First-principles data

O vacancy with added Cl near the amorphous Al2O3/amorphous InGaZnO4 interface (0.4 Å into the a-Al2O3 from interface 2) was studied in r²SCAN (remark: one site in one model; includes a wider rearrangement of the stack; an unsure charge correction; a lower structure may be missing; not checked against measurements), where its dissociation energy for release of a free Cl atom, EF = E_VBM of a-InGaZnO4 equals 0.15 eV, its binding energy of Cl relative to a free Cl atom (positive if bound), Fermi level at midgap of amorphous InGaZnO4 equals 0.90 eV and its detachment energy of chlorine as a free atom when the Fermi level lies at the conduction band edge of amorphous InGaZnO4 equals 1.66 eV.

Within r²SCAN, a •Si≡O3 center with Cl added close to the SiO2/4H-SiC{0001} interface (in a-SiO2 4.6 Å from interface 1, the Si-face 4H-SiC(0001)/a-SiO2 interface) (remark: one site in one model; the site was built around H, so may be tight; a lower structure may be missing; not checked against measurements) is found to have a Cl binding energy at fixed charge state q = 0 (free-atom reference, positive = bound) of 4.78 eV, a Cl binding energy EB w.r.t. the free atom in the p-type limit (EF at the VBM of 4H-SiC, positive means bound) of 3.29 eV, a BE w.r.t. free Cl atom (positive = bound, midgap EF in 4H-SiC) of 4.59 eV and an energy cost of removing the bound Cl as a free atom with EF at the conduction band edge of 4H-SiC of 4.78 eV.

Within r²SCAN, V_O with added Cl near the a-SiO2/a-InGaZnO4 interface (model 2) (0.5 Å into the a-InGaZnO4 from interface 2) (remark: one site in one model; includes a wider rearrangement of the stack; not checked against measurements) is found to have a Cl binding energy at fixed charge state q = +1 (free-atom reference, positive = bound) of 5.21 eV.

Within HSE, an As dangling bond (backed by one Al, one Ga and one In) with added Cl near the interface of Al2O3 on As-terminated In0.5Ga0.5As(001) (0.8 Å into the In0.5Ga0.5As from interface 2, the lower As-terminated (001) face of In0.5Ga0.5As against Al2O3) (remark: one site in one model; the defect moves or rebonds away from this site; the site was built around H, so may be tight; a lower structure may be missing; the passivant doesn't stay bonded at the defect; includes a wider rearrangement of the stack; not checked against measurements) is found to have an E_bind(Cl) (isolated-atom reference, exothermic positive, EF at midgap of In0.5Ga0.5As) of 2.45 eV.

Within HISS, an As dangling bond (backed by two Ga) with added Cl near the interface of Al2O3 on As-terminated GaAs(001) (0.7 Å below the upper Al2O3/As-terminated GaAs(001) interface (interface 1), in the GaAs) (remark: one site in one model; the site was built around H, so may be tight; a lower structure may be missing; the passivant doesn't stay bonded at the defect; the defect moves or rebonds away from this site; not checked against measurements) is found to have a Cl binding energy at fixed charge state q = 0 (free-atom reference, positive = bound) of 3.92 eV, a chlorine binding energy referenced to the free atom (Fermi energy at the GaAs valence-band maximum, positive if favourable) of 2.71 eV, an E_bind(Cl) (isolated-atom reference, exothermic positive, EF at midgap of GaAs) of 3.52 eV and an Eb vs. free Cl atom (EF = Ec of GaAs, > 0 if bound) of 3.15 eV.

O vacancy with added Cl near the amorphous HfO2/amorphous In2O3 interface (0.6 Å into the a-In2O3 from interface 1) was studied in r²SCAN (remark: one site in one model; not checked against measurements), where its Cl binding energy at fixed charge state q = +1 (free-atom reference, positive = bound) equals 3.43 eV.

Within HISS, O vacancy with added Cl near the amorphous Al2O3/amorphous In3GaZn2O8 interface (0.4 Å into the a-Al2O3 from interface 1) (remark: one site in one model; a lower structure may be missing; not checked against measurements) is found to have a dissociation energy for release of a free Cl atom, EF = E_VBM of a-In3GaZn2O8 of -0.52 eV, a binding energy of Cl relative to a free Cl atom (positive if bound), Fermi level at midgap of amorphous In3GaZn2O8 of 1.07 eV and a detachment energy of chlorine as a free atom when the Fermi level lies at the conduction band edge of amorphous In3GaZn2O8 of 2.67 eV.

Within HSE, a Si dangling bond (backed by two O and one Si) with added Cl near the interface of SiO2 on Si(110) (1.4 Å into the a-SiO2 from interface 1) (remark: one site in one model; the site was built around H, so may be tight; a lower structure may be missing; not checked against measurements) is found to have a Cl binding energy at fixed charge state q = 0 (free-atom reference, positive = bound) of 4.05 eV, an Eb vs. free Cl atom (EF = EV of Si, positive if bound) of 3.43 eV, a binding energy Eb with respect to a free Cl atom (EF at Si mid-gap, Eb > 0 if bound) of 3.99 eV and a Cl detachment energy to a free atom (electron chemical potential at the Si conduction band bottom, positive if bound) of 4.05 eV.

a Si dangling bond (backed by two Si and one O) with added Cl near the interface of La-doped HfO2/SiO2 on Si(001) (d = 0.4 Å into Si, interface 4: lower Si(001)/SiO2) was studied in r²SCAN (remark: one site in one model; the site was built around H, so may be tight; a lower structure may be missing; not checked against measurements), where its Cl binding energy at fixed charge state q = 0 (free-atom reference, positive = bound) equals 4.47 eV, its Eb vs. free Cl atom (EF = EV of Si, positive if bound) equals 4.47 eV, its binding energy Eb with respect to a free Cl atom (EF at Si mid-gap, Eb > 0 if bound) equals 4.47 eV and its Cl detachment energy to a free atom (electron chemical potential at the Si conduction band bottom, positive if bound) equals 4.47 eV.

Within HSE, a Si dangling bond (backed by three Si) with added Cl near the interface of HfO2 on Si(001) (0.7 Å into the Si from interface 2, the lower (001) face of Si against HfO2) (remark: one site in one model; the site was built around H, so may be tight; a lower structure may be missing; the passivant also bonds to other atoms; not checked against measurements) is found to have a Cl binding energy at fixed charge state q = 0 (free-atom reference, positive = bound) of 4.13 eV, an Eb vs. free Cl atom (EF = EV of Si, positive if bound) of 4.13 eV, a binding energy Eb with respect to a free Cl atom (EF at Si mid-gap, Eb > 0 if bound) of 3.62 eV and a Cl detachment energy to a free atom (electron chemical potential at the Si conduction band bottom, positive if bound) of 3.06 eV.

Within HISS, O vacancy with added Cl near the amorphous HfO2/amorphous InGaZn4O7 interface (0.2 Å into the a-HfO2 from interface 1) (remark: one site in one model; includes a wider rearrangement of the stack; not checked against measurements) is found to have a Cl binding energy at fixed charge state q = +1 (free-atom reference, positive = bound) of 4.47 eV.

Within HISS, an O vacancy with added Cl near the interface of orthorhombic Hf0.5Zr0.5O2(100) on amorphous SiO2 (0.3 Å into the orthorhombic Hf0.5Zr0.5O2 from interface 1) (remark: one site in one model; includes a wider rearrangement of the stack; not checked against measurements) is found to have a Cl binding energy at fixed charge state q = +2 (free-atom reference, positive = bound) of -0.10 eV, a Cl binding energy at fixed charge state q = +1 (free-atom reference, positive = bound) of 4.08 eV, a Cl binding energy at fixed charge state q = 0 (free-atom reference, positive = bound) of 2.01 eV, a Cl binding energy at fixed charge state q = -1 (free-atom reference, positive = bound) of 2.98 eV, a binding energy (positive if bound) relative to a free Cl atom (Fermi level at mid-gap of orthorhombic Hf0.5Zr0.5O2) of 1.99 eV and a binding energy (positive if bound) relative to a free Cl atom (Fermi level at the CBM of orthorhombic Hf0.5Zr0.5O2) of 2.34 eV.

O vacancy with added Cl near the amorphous HfO2/amorphous In3GaZn2O8 interface (0.5 Å into the a-In3GaZn2O8 from interface 1) was studied in HISS (remark: one site in one model; a lower structure may be missing; not checked against measurements), where its dissociation energy for release of a free Cl atom, EF = E_VBM of a-In3GaZn2O8 equals 0.93 eV and its binding energy of Cl relative to a free Cl atom (positive if bound), Fermi level at midgap of amorphous In3GaZn2O8 equals 2.53 eV.

Within HISS, a Si dangling bond (backed by two Si and one Ge) with added Cl near the interface of HfO2/SiO2 on Si0.75Ge0.25(001) strained to Si (depth 0.5 Å in Si0.75Ge0.25 from interface 1, upper Si0.75Ge0.25(001)/SiO2 interface) (remark: one site in one model; the site was built around H, so may be tight; a lower structure may be missing; not checked against measurements) is found to have a Cl binding energy at fixed charge state q = 0 (free-atom reference, positive = bound) of 4.08 eV, a chlorine binding energy referenced to the free atom (Fermi energy at the Si0.75Ge0.25 valence-band maximum, positive if favourable) of 4.08 eV, an E_bind(Cl) (isolated-atom reference, exothermic positive, EF at midgap of Si0.75Ge0.25) of 4.08 eV and an Eb vs. free Cl atom (EF = Ec of Si0.75Ge0.25, > 0 if bound) of 3.80 eV.

DB_Ge (Ge2O back-bond configuration) with added Cl near the HfO2/Ge(001) interface (d = 0.3 Å into Ge, interface 2: lower Ge(001)/HfO2) was studied in HISS (remark: one site in one model; the site was built around H, so may be tight; a lower structure may be missing; not checked against measurements), where its Cl binding energy at fixed charge state q = 0 (free-atom reference, positive = bound) equals 2.30 eV, its Eb vs. free Cl atom (EF = EV of Ge, positive if bound) equals 2.30 eV, its binding energy Eb with respect to a free Cl atom (EF at Ge mid-gap, Eb > 0 if bound) equals 2.11 eV and its Cl detachment energy to a free atom (electron chemical potential at the Ge conduction band bottom, positive if bound) equals 1.65 eV.

O vacancy with added Cl near the amorphous Al2O3/amorphous InGa3Zn2O8 interface (0.3 Å into the a-InGa3Zn2O8 from interface 1) was studied in r²SCAN (remark: one site in one model; includes a wider rearrangement of the stack; a lower structure may be missing; not checked against measurements), where its dissociation energy for release of a free Cl atom, EF = E_VBM of a-InGa3Zn2O8 equals 1.29 eV, its binding energy of Cl relative to a free Cl atom (positive if bound), Fermi level at midgap of amorphous InGa3Zn2O8 equals 2.15 eV and its detachment energy of chlorine as a free atom when the Fermi level lies at the conduction band edge of amorphous InGa3Zn2O8 equals 3.00 eV.

a Si dangling bond (backed by two N and one O) with added Cl near the interface of SiO2 on Si3N4 (0.7 Å into the a-Si3N4 from interface 2) was studied in r²SCAN (remark: one site in one model; the site was built around H, so may be tight; a lower structure may be missing; not checked against measurements), where its Cl binding energy at fixed charge state q = 0 (free-atom reference, positive = bound) equals 4.24 eV, its binding energy of Cl relative to a free Cl atom (positive if bound), Fermi level at midgap of amorphous Si3N4 equals 4.18 eV and its detachment energy of chlorine as a free atom when the Fermi level lies at the conduction band edge of amorphous Si3N4 equals 2.40 eV.